Formula & Space group & Case & Functional & Remark & Result \\
\hline
BaZn$_{2}$InSn & P4/nmm & (100) surface, 9.3 Å thick film & r²SCAN+SOC & - & work function 3.53 eV \\
CaZnAs & C2/m & (010) surface, 6.3 Å thick film & DFT (LDA) & - & electron affinity 3.64 eV \\
Co$_{2}$In$_{3}$ & P$\bar{3}$m1 & - & DFT-HSE06 & doubtful: it includes the strain energy of another functional's geometry & energy of formation 0.06 eV per atom \\
ZnInAsTe & R3m & (11$\bar{2}$0) surface, 8.6 Å thick film & HSEsol+SOC & - & electron affinity 3.79 eV \\
Mg2Cd3Te5 & C2 & (100) surface, 20.4 Å film & DFT-r2SCAN & - & surface energy 0.58 J/m² \\
In$_{3}$SeF$_{7}$ & P3m1 & two-dimensional crystal, 1L & HSE06+D3 & - & theoretical band gap 4.33 eV \\
Tl$_{2}$ZrBr$_{6}$ & - & (001)-oriented film, ~12 Å thick, indexed on the ordered crystal's axes & DFT-PBEsol & - & electron affinity 4.02 eV \\
CsRbPtC$_{2}$ & P3m1 & neutral Cs on the Rb site, 30-atom cell, μ$_{i}$ = μ$_{i}$(pure element) & MACE-MPA-0 (machine-learned potential) & - & defect formation energy 0.00 eV \\